DFT results

We ran ωB97X-D3(BJ) on gaseous IrO(OH)⁺ (doublet, cation of: hydroxooxoiridium) and found that its shortest Ir-O distance (center to ligand) is 1.622 Å, its longest Ir-O distance (center to ligand) is 1.761 Å and its O-Ir-O angle is 179 degrees.
We ran r²SCAN on IrO2 [P42/mnm] (rutile-type structure, in tension along [100], other stresses relaxed) (remark: run without spin, though a magnetic state lies lower at the highest stress) and found that its shortest Ir-O distance (among the unstrained crystal's neighbours, at the highest stress) is 2.01 Å and its longest Ir-O distance (among the unstrained crystal's neighbours, at the highest stress) is 2.21 Å.